Crystal, Symmetry, Theory, Remark, Result, measured
ICl2F, #178, r2SCAN, -, principal EFG component V_zz at Cl 33.84 10²¹ V/m²; EFG asymmetry parameter η at Cl 0.22; chlorine-35 nuclear quadrupole resonance (NQR) frequency 33.69 MHz; magnitude of the quadrupole coupling constant (QCC) of ³⁵Cl 66.86 MHz, -
YInSiO5, #15, r2SCAN, -, ρ_calc 5.05 g/cm³; energy relative to competing phases 9 meV/atom; cohesive energy of the solid 6.15 eV/atom, -
alpha-gallium(III) fluoride, -, r2SCAN, without LO-TO splitting, ω_max(Γ) 663 cm^-1, -
BaGa2SnSe6, #1, r2SCAN, -, ρ_calc 5.05 g/cm³; energy relative to competing phases 27 meV/atom; cohesive energy of the solid 3.61 eV/atom, "BaGa2SnSe6 (trigonal, R3): density = 5.253 g/cm³ (153 K, calculated from X-ray cell)"